Sr$_2$BN$_2$F (Pnma, orthorhombic); derived from diffusion Monte Carlo on cohesion (with LDA's fixed nodes) and from the RPA on formation and cohesion (on r²SCAN's orbitals); RPA underestimate of E$_{coh}$: 0.21 eV atom⁻¹
GaNa$_5$F$_8$ (Cmmm, orthorhombic); HSE; calculated smallest direct gap: 8.04 eV
Na$_3$BrCl$_2$ (P-3m1, trigonal); diffusion Monte Carlo on cohesion (with LDA's fixed nodes, against r²SCAN); diffusion Monte Carlo correction to the cohesive energy: 0.07 eV atom⁻¹
Ta$_2$ZnN$_4$ (Fd-3m, cubic); HSE; net magnetic moment μ: 0.00 Bohr magnetons per atom
Rb$_2$TeS$_4$ (C2/m, monoclinic); AFQMC on cohesion (against r²SCAN+rVV10); AFQMC correction to the cohesive energy: -0.10 eV atom⁻¹
Al5O6(BO3) (Cmc21), (001) surface; r²SCAN (remark: may be polar); specific surface energy: 1.35 J m-2
LiBaP$_3$O$_9$·3H$_2$O (P-1, triclinic); r²SCAN0; net magnetic moment μ: 0.00 Bohr magnetons per atom
MnP-type PdSi (Pnma, orthorhombic); r²SCAN; ρ$_{calc}$: 7.56 g/cc; ΔE vs. competing phases: 2 meV atom⁻¹; energy of cohesion: 4.89 eV atom⁻¹; total DOS at the Fermi energy: 0.25 per eV per atom; vs observed: density 7.69 g/cm³
NaAu3O4 (C2/m), (10-1) surface; r²SCAN; ionization energy: 5.11 eV
Pb3Fe2F12 (P-1); r²SCAN+U; net magnetic moment μ: 0.00 Bohr magnetons per atom
Fe$_2$HgO$_4$ (Fd-3m, cubic); HSE; calculated smallest direct gap: 2.45 eV; ρ$_{calc}$: 7.38 g/cc; ΔE vs. competing phases: 59 meV atom⁻¹
Co$_2$Si (Pnma, orthorhombic); r²SCAN; relative gain in the moments on expanding the lattice by 1% in volume: 1.49 %
NbMnF$_6$ (Fm-3m, cubic); r²SCAN+U; net magnetic moment μ: 0.00 Bohr magnetons per atom
Al$_2$Y$_4$O$_9$ (P2$_1$/c, monoclinic); diffusion Monte Carlo on cohesion (with LDA's fixed nodes); atomisation energy per atom calculated with diffusion QMC: 6.97 eV atom⁻¹
palmierite-type Nb$_2$Ba$_3$O$_8$; AFQMC on cohesion (against r²SCAN); AFQMC correction to the cohesive energy: 0.00 eV atom⁻¹
HfTl$_2$S$_3$ (P2$_1$/m, monoclinic), neutral missing S atom; r²SCAN; vacancy formation energy of the most electronegative element: 2.86 eV; change in net magnetic moment per vacancy: 0.00 Bohr magnetons
CuAg$_2$AsSe$_4$ (I-4, tetragonal); r²SCAN; enthalpy of formation: -0.14 eV atom⁻¹
Rh$_5$TiSc$_2$B$_2$ (P4/mbm, tetragonal); r²SCAN; net magnetic moment μ: 0.00 Bohr magnetons per atom
Ca2SbF (Pmmn); HSE; calculated E$_g$: 1.57 eV
(10-10) Ti$_6$GeN surface (R-3m, rhombohedral); r²SCAN; WF: 2.98 eV
In3CrO6 (R-3), (21-34) surface; r²SCAN; ionization energy: 4.58 eV
(11-20) PtMgO$_3$ surface (R3c, rhombohedral); r²SCAN; ionization energy: 6.18 eV
(001) Al$_2$CuMn surface (P4/mmm, tetragonal); r²SCAN; specific surface energy: 1.74 J m-2
Be$_3$ZnTe$_4$ (I-42m, tetragonal); r²SCAN+rVV10; net magnetic moment μ: 0.00 Bohr magnetons per atom
rutile SnO$_2$; r²SCAN; rigidity modulus: 99 GPa; Young's modulus: 256 GPa; vs observed: shear modulus 101.7 GPa, Young's modulus 263 GPa (298 K)
Mn$_2$NaO$_4$ (Pnma, orthorhombic); r²SCAN+U; enthalpy of formation: -2.01 eV atom⁻¹
ScVO3 (Ibca); r²SCAN+U+rVV10; B$_0$: 199 GPa
GaV$_3$N (Cmcm, orthorhombic); r²SCAN (remark: the magnetic order is undecided); net magnetic moment μ: 0.00 Bohr magnetons per atom
Pt3Pb2Se2 (R-3m); r²SCAN+rVV10; net magnetic moment μ: 0.00 Bohr magnetons per atom
(30-1) ordered ZnTe$_{0.5}$S$_{0.5}$ surface (Cm, monoclinic); r²SCAN; specific surface energy: 0.40 J m-2
V$_4$Si$_4$O$_{13}$ (P-1, triclinic); r²SCAN+U+rVV10; average volume per atom: 11.1 Å3/atom
Cr$_3$Al$_3$Li$_4$Sb$_2$O$_{16}$ (Cm, monoclinic); r²SCAN+U; average volume per atom: 9.7 Å3/atom